formula  case  method  remark  result
amorphous In-Zn oxide (In:Zn = 1:5)  Zn atom (bonded to 4 O; 3.07 Å from the defect) at interstitial H (charge -1; as H on metal; nearest metals Zn at 1.7 Å, Zn at 1.8 Å, Zn at 2.2 Å, Zn at 2.7 Å and Zn at 2.7 Å)  HSE06 on r²SCAN geometries  such values missed their lab check; a learned potential made the glass; usually not the lowest form at this charge  ⁶⁷Zn C_Q -6.6 MHz
amorphous In-Ga-Zn oxide (In:Ga:Zn = 2:1:2)  Zn atom (bonded to 3 O; to 4 O without the defect; 1.76 Å from the defect) at an O vacancy (charge 0; the missing O was bonded to 3 In and 1 Zn; nearest metals In at 1.7 Å, Zn at 1.8 Å, In at 2.1 Å, In at 2.6 Å and Zn at 3.5 Å)  LAK on r²SCAN geometries  such values missed their lab check; a learned potential made the glass; the sign means little, as η is near 1  ⁶⁷Zn C_Q -13.7 MHz
amorphous Ga-Zn-O with Ga:Zn = 1:1  Zn atom (neighbours O at 1.92, 2.09 and 2.11 Å; H at 1.71 Å; nearest metal Zn at 2.72 Å; 1.71 Å from the defect) at an O vacancy holding two H (charge 0; as two H on metals; the missing O was bonded to 1 Ga and 2 Zn; nearest metals Ga at 1.8 Å, Zn at 2.0 Å, Zn at 2.1 Å, Zn at 2.8 Å and Zn at 3.7 Å)  DFT-r2SCAN  such values missed their lab check; a learned potential made the glass; the sign means little, as η is near 1  ⁶⁷Zn C_Q -18.4 MHz; quadrupolar asymmetry parameter η_Q 0.90
amorphous oxide with a metal composition of In:Ga:Zn = 1:3:2  Zn atom (bonded to 5 O at 1.94 to 2.20 Å), defect-free, quenched sample 8  LAK on r²SCAN geometries  such values missed their lab check; a learned potential made the glass  ⁶⁷Zn C_Q 14.0 MHz